gaseous SiH(OMe)2, name: hydridodimethoxosilicon by r²SCAN-D4//ωB97X-D3(BJ) (remark: not checked against measurements) => vertical ionization energy 7.69 eV, adiabatic IP 6.50 eV, vertical EA 0.27 eV, adiabatic electron affinity (AEA) 1.10 eV, negative-ion vertical detachment energy 1.80 eV
gaseous Co(C2H4), name: (ethylene)cobalt by r²SCAN-D4//ωB97X-D3(BJ) (remark: not checked against measurements; the double hybrid and the other functionals disagree; a ground state's spin is unsure) => vertical ionization energy 6.32 eV
gaseous Si(NCO)2, name: bis(isocyanato)silicon by CCSD(T)//ωB97X-D3(BJ) (remark: not checked against measurements) => vertical ionization energy 9.69 eV, adiabatic IP 9.17 eV, vertical EA 0.95 eV, adiabatic electron affinity (AEA) 1.26 eV, negative-ion vertical detachment energy 1.51 eV
gaseous ZrMeCl2, name: dichloro(methyl)zirconium by r²SCAN-D4//ωB97X-D3(BJ) (remark: not checked against measurements) => vertical ionization energy 7.57 eV, adiabatic IP 7.22 eV, vertical EA 0.80 eV
gaseous GaH2(SMe), name: dihydrido(methanethiolato)gallium by ωB97M-V//ωB97X-D3(BJ) (remark: not checked against measurements) => vertical ionization energy 9.27 eV, adiabatic IP 8.84 eV, adiabatic electron affinity (AEA) 0.36 eV, negative-ion vertical detachment energy 1.22 eV
gaseous GeH2(NH3), name: amminedihydridogermanium by B2GP-PLYP-D3(BJ)//ωB97X-D3(BJ) (remark: not checked against measurements) => vertical ionization energy 7.87 eV, adiabatic IP 7.26 eV, EA (adiabatic, anion made up of loosely associated fragments) 0.32 eV, VDE of the anionic complex of weakly interacting fragments 1.24 eV
gaseous (SiH3)2O, name: disiloxane by CCSD(T)//ωB97X-D3(BJ) (remark: not checked against measurements) => vertical ionization energy 11.40 eV, adiabatic IP 10.82 eV
gaseous C3H6, name: propene by ωB97M-V//ωB97X-D3(BJ) => vertical ionization energy 9.79 eV, adiabatic IP 9.44 eV
gaseous HfMeCl3, name: trichloro(methyl)hafnium by B2GP-PLYP-D3(BJ)//ωB97X-D3(BJ) (remark: not checked against measurements) => vertical ionization energy 10.66 eV, adiabatic IP 9.72 eV, vertical EA 0.04 eV, adiabatic electron affinity (AEA) 0.71 eV, negative-ion vertical detachment energy 1.82 eV
gaseous ZnCl(NH2), name: amidochlorozinc by CCSD(T)//ωB97X-D3(BJ) (remark: not checked against measurements) => vertical ionization energy 9.83 eV, adiabatic IP 9.42 eV, adiabatic electron affinity (AEA) 0.36 eV, negative-ion vertical detachment energy 1.61 eV
gaseous Sc(NH2)3, name: triamidoscandium by ωB97M-V//ωB97X-D3(BJ) (remark: not checked against measurements) => vertical ionization energy 9.04 eV, adiabatic IP 8.39 eV
gaseous Rh(OAc), name: (acetato)rhodium by B2GP-PLYP-D3(BJ)//ωB97X-D3(BJ) (remark: not checked against measurements) => vertical ionization energy 8.53 eV, adiabatic IP 7.92 eV, vertical EA 0.84 eV